* hydroxylated α-Al2O3(0001) surface with 15.3 bridging OH groups per nm², band of the bend of OH bonded to two Al and Hf (mixed with the bend of OH bonded to two Al; the higher in wavenumber of 2 such; one mode per cell) at the reacting site before the step O-H* + (O)2HfCl2* → (O)3HfCl* + HCl (earlier: HfCl4 binds at O-H and loses Cl as HCl, then the grafted group loses Cl as HCl to another O-H), 1.4 nm² per periodic cell: rev-vdW-DF2 (remark: not checked against measurements) IR intensity per cell from the dynamic dipole normal to the surface 0.3 km/mol
* (101)-oriented alpha-cristobalite SiO2 with 4.9 Q3 Si-OH surface sites per nm², band of the torsion of OH bonded to Si (mixed with the bend of OH bonded to Hf; the lower in wavenumber of 2 such; one mode per cell) at the reacting site after the step Hf-O-H* + GaMe3 → Hf-O-GaMe2* + CH4 (earlier: HfCl4 binds at O-H and loses Cl as HCl, then H2O replaces the grafted group's Cl with OH, releasing HCl (three times)), 1.6 nm² per periodic cell: rev-vdW-DF2 (remark: not checked against measurements; the product may have lower forms) IR intensity per cell from the dynamic dipole normal to the surface 15 km/mol
* hydroxylated monoclinic HfO2(-111), with 2.3 terminal OH and 2.3 bridging OH per nm², band of the O-H stretch of hydrogen-bonded OH bonded to Hf and In (one mode per cell) at the reacting site after the step O-H* + InMe3 → O-InMe2* + CH4, 1.3 nm² cell: rev-vdW-DF2 (remark: not checked against measurements; the product may have lower forms) IR intensity per cell from the dynamic dipole normal to the surface 0.0 km/mol
* pristine Ir(111) slab, band of the Mo-O stretch of O bonded to Ir and Mo (one mode per cell) at the reacting site after the step MoO2Cl2 → MoOCl2* + O*, 1.0 nm² per periodic cell: r²SCAN+rVV10 (remark: not checked against measurements; the product may have lower forms) IR intensity per cell from the dynamic dipole normal to the surface 1.1 km/mol
* β-Si3N4(0001) covered with NH2 (6.0 nm⁻²) and NH (6.0 nm⁻²), band of the Hf-N stretch of N bonded to two C and Hf (mixed with the rock of CH3 bonded to N; one mode per cell) at the reacting site after the step N-H* + Hf(NMe2)4 → N-Hf(NMe2)3* + HNMe2, 1.5 nm² per periodic cell: DFT (PBEsol) (remark: not checked against measurements; the product may have lower forms; less sure, as it couples to atoms that were held; rough, from few k-points) absolute IR intensity A per cell (E ∥ surface, both directions summed) 41 km/mol
* a-InGaZnO4 surface at a coverage of 6.9 OH/nm², band of the antisymmetric Zn-O stretch of O bonded to Hf and two Zn (one mode per cell) at the reacting site before the step O-HfCl3* + H2O → O-HfCl2(OH)* + HCl (earlier: HfCl4 binds at O-H and loses Cl as HCl), 1.2 nm² per periodic cell: rev-vdW-DF2 (remark: not checked against measurements; one small patch, and a learned potential made the glass; other bonds also changed, which the equation doesn't show) IR intensity per cell from the dynamic dipole normal to the surface 1.6 km/mol
* Si(100)-(2×1) with the dangling bond of each dimer atom saturated by H, band of the B-B stretch of BH2 bonded to B (mixed with the skeletal bend at Si bonded to B and three Si; one mode per cell) at the reacting site after the step Si-H* + B2H6 → Si-B2H5* + H2, 1.2 nm² per periodic cell: DFT (PBEsol) (remark: not checked against measurements; the product may have lower forms) IR intensity per cell from the dynamic dipole normal to the surface 0.4 km/mol
* AlN(10-10) slab with a single H adsorbed on every top-layer N and a single NH2 on every top-layer Al, band of the wag of NH2 bonded to Al (the lower in wavenumber of 2 such; one mode per cell) at the reacting site after the step N-H* + HfCl4 → N-HfCl3* + HCl, 0.9 nm² per periodic cell: HSE06-D3(BJ) (remark: not checked against measurements; this method's intensities are noisy here, and weak ones by twofold or more; the product may have lower forms; less sure, as it couples to atoms that were held) IR intensity per cell from the dynamic dipole normal to the surface 7.3 km/mol
* bare Ge(100), with buckled dimers (p(2×2)), band of the scissor of CH2 bonded to C and N (mixed with the antisymmetric deformation of CH3 bonded to N; antisymmetric deformation of CH3 bonded to C; 4 modes per cell) at the reacting site after the step Hf(NEtMe)4 → Hf(NEtMe)3* + NEtMe*, 1.3 nm² cell: rev-vdW-DF2 (remark: not checked against measurements; the product may have lower forms) IR intensity per cell from the dynamic dipole normal to the surface 2.8 km/mol
* 4H-SiC(0001) surface with each topmost Si atom terminated by one OH group, band of the bend of OH bonded to Si (7 modes per cell) at the reacting site before the step O-H* + Hf(NMe2)4 → O-Hf(NMe2)3* + HNMe2, 1.0 nm² per periodic cell: rev-vdW-DF2 (remark: not checked against measurements; an idealized termination) IR intensity per cell from the dynamic dipole normal to the surface 210 km/mol
* pristine Mo(110) slab, band of the bend of CH bonded to two C and two Mo (mixed with the C-C stretch of CH bonded to two C and two Mo; C-C stretch of CH bonded to two C and Mo; the 2nd highest in wavenumber of 7 such; one mode per cell) at the reacting site before the step C5H5* + H* → CpH (earlier: CpH dissociates at a bond to H), 1.1 nm² per periodic cell: DFT (PBEsol) (remark: not checked against measurements) IR intensity per cell from the dynamic dipole normal to the surface 0.0 km/mol
* bare InAs(110), band of the antisymmetric Si-C stretch of CH3 bonded to Si (mixed with the rock of CH3 bonded to Si; one mode per cell) at the reacting site after the step SiMe3(NMe2) → SiMe3* + NMe2*, 1.6 nm² cell: DFT (PBEsol) (remark: not checked against measurements; the product may have lower forms; rough, from few k-points) absolute IR intensity A per cell (E ∥ surface, both directions summed) 17 km/mol